## nickel(II) selenide (NiSe) in R-3m, #166, lattice parameters set to NiTe values
BEEF-vdW results
electronic DOS in a window of about ±0.2 eV centered on the Fermi energy: 1.034 states/eV per atom
average v_F: 2.958 10⁵ m/s

## Sr2ScRuO6 in Fm-3m
r2SCAN results
remark: not the ground state
lowest optical phonon frequency at Γ (imaginary shown as negative): -128.5 1/cm

## FrCsTiCl6 in F-43m, #216
r2SCAN results
average electronic part of the relative permittivity: 2.997
direction-averaged n(0): 1.731
birefringence (n_e − n_o): 0.000

## La2Co3Ge in R-3m, #166, lattice parameters set to La2Rh3Ge values
HSE06 results
electronic DOS in a window of about ±0.2 eV centered on the Fermi energy: 0.584 states/eV per atom

## Ca4MgTe5 in R-3m
PET-OMAD-S (machine-learned potential) results
B_0: 40 GPa

## Li2BaTe2 in P-3m1, #164
r2SCAN+D3(BJ) results
V/N: 31.0 Å3/atom

## Ga4Al in C2/m, #12
PBEsol results
E_form: 0.02 eV atom⁻¹

## YScAl2N4 in C2/m, #12
PBEsol results
ε_s: 36.2